orthorhombic H5NCl2 [Imm2] (under +5.4% shear between [010] and [001]) was studied in LDA, where its CBM effective mass equals 0.44 mₑ.
Within HSE06, GeAs4S7 [P-3m1] is found to have a CBM effective mass of 0.23 mₑ.
triclinic C6H2B2Cl2O4 [P-1] was studied in LDA (remark: doubtful), where its CBM effective mass equals 2.49 mₑ.
Within r²SCAN, monoclinic AlBiO3 [C2/m] (remark: doubtful: two programs disagree under PBEsol) is found to have a CBM effective mass of 0.73 mₑ.
Mg5HgS4Se2 [P3m1] was studied in PBEsol, where its CBM effective mass equals 0.20 mₑ.
triclinic C5H4N2O3Te2 [P-1] was studied in HSE06+D3(BJ) (remark: doubtful), where its CBM effective mass equals 2.10 mₑ.
Within HSE06+D3, C16H11N3 [P-1] (at 3 GPa) (remark: doubtful) is found to have a CBM effective mass of 4.09 mₑ.
trigonal ordered Ga0.5Al0.5Sb0.25As0.75 [P3m1] was studied in TASK, where its CBM effective mass equals 0.18 mₑ.
LuScGa2O6 [P-3] was studied in mBEEF, where its CBM effective mass equals 0.41 mₑ.
Within PBEsol, RbScTe2 [P63/mmc] is found to have a CBM effective mass of 0.59 mₑ.
trigonal RaMgPH [P3m1] was studied in r2SCAN+SOC, where its CBM effective mass equals 0.39 mₑ.
Within r²SCAN, tetragonal CsRb2MnO4 [I-4] is found to have a CBM effective mass of 1.55 mₑ.
C5FeO5 [C2/c] (at 2 GPa) was studied in HSE06+D3 (remark: doubtful: two programs disagree under rVV10), where its CBM effective mass equals 3.33 mₑ.
Within r2SCAN+D3(BJ), tetragonal Ga2SiSe [I-42d] is found to have a CBM effective mass of 0.19 mₑ.
Ba2ZnF6 [I4/mmm] (-1% biaxial strain in the (110) plane) was studied in PBEsol, where its CBM effective mass equals 0.56 mₑ.
rhombohedral TlGaF6 [R-3] (+3% (0001) biaxial strain, out-of-plane dimension fixed) was studied in HSE06, where its CBM effective mass equals 0.51 mₑ.
Within r2SCAN+D3(BJ), MgBe2Zn3Te6 [P3m1] (remark: doubtful) is found to have a CBM effective mass of 0.41 mₑ.
Within HSE06+D3, monoclinic C12H6N2O2S [P2_1/c] is found to have a CBM effective mass of 5.05 mₑ.
monoclinic C7H4BrNO [P2_1] was studied in LDA (remark: doubtful), where its CBM effective mass equals 5.75 mₑ.
InGa7Se5S3 [P3m1] (-4.5% biaxial strain in the (0001) plane, other dimensions held) was studied in r2SCAN+D3(BJ) (remark: doubtful), where its CBM effective mass equals 0.67 mₑ.
Within r²SCAN, rhombohedral Li3SbS3 (lithium thioantimonate(III)) [R-3] (+2% (0001) biaxial strain, out-of-plane dimension fixed) is found to have a CBM effective mass of 1.01 mₑ.
Within PBEsol, hexagonal KYS2 [P6_3/mmc] is found to have a CBM effective mass of 0.57 mₑ.
monoclinic K3GaH2F4 [C2/m] was studied in r2SCAN+rVV10, where its CBM effective mass equals 1.16 mₑ.
Within PBEsol, Sn3As4 [P-43m] (at 3 GPa) is found to have a CBM effective mass of 0.24 mₑ.
triclinic C20H10N2 [P-1] (at 4.5 GPa) was studied in TASK, where its CBM effective mass equals 2.07 mₑ.
hexagonal LuF3 (lutetium trifluoride) [P6_3/mmc] was studied in HSE06, where its CBM effective mass equals 0.45 mₑ.
Pb2Cd2SSe3 [P3m1] was studied in HSE06, where its CBM effective mass equals 0.38 mₑ.
monoclinic Zr4PdPtNi2Si4 [Pm] was studied in PBEsol, where its CBM effective mass equals 0.89 mₑ.
trigonal Ga2Al4AsP5 [P3m1] was studied in GAM, where its CBM effective mass equals 0.42 mₑ.
Within r2SCAN+rVV10, monoclinic C6H14N8NiO2 [P2_1/c] (at 4 GPa) (remark: doubtful) is found to have a CBM effective mass of 1.60 mₑ.
Within BLYP, monoclinic ScY2AlGaN5 [Cm] (remark: doubtful) is found to have a CBM effective mass of 1.07 mₑ.
Within r²SCAN, monoclinic La4SeS3O4 [Cm] is found to have a CBM effective mass of 0.56 mₑ.